First-principles data

trigonal ordered Ge0.5Si0.5O2 [P-3m1]; r2SCAN meta-GGA; average volume per atom 19 Å³ per atom
MoTe2, sheet; DFT (PBE); theoretical band-gap energy 1.1 eV
monoclinic KAu3S2 [C2/m], under biaxial strain of -2.25% in the (001) plane; HSE06@PBE; theoretical minimum direct band gap 1.948 eV
trigonal YGa5N6 [P3m1]; DFT (PBE); theoretical minimum direct band gap 1.518 eV
orthorhombic BC2N [Pmm2], under biaxial strain of -0.75% in the (100) plane; GW (G0W0@PBE); theoretical minimum direct band gap 3.300 eV
HgCr2S4 [Fd-3m]; DFT-LDA; net spin moment 0.9 Bohr magnetons per atom [observed: saturation moment per atom 0.757 μB (spinel, 4 K)]
tetragonal ordered Al0.75In0.25 [I4/mmm], under biaxial strain of -2% in the (001) plane; DFT-LDA (remark: doubtful: the k-mesh, or the interpolation on it, may be too coarse; without LO-TO splitting); top zone-centre optical mode 241 cm^-1
rhombohedral Na2HCl [R-3m], +3% biaxial strain parallel to (0001), zero out-of-plane strain; PET-MAD-S 1.6 (machine-learned potential); strain energy 5.681 meV atom⁻¹; direction-averaged in-plane stress σ_ip (positive for tension) 1.534 GPa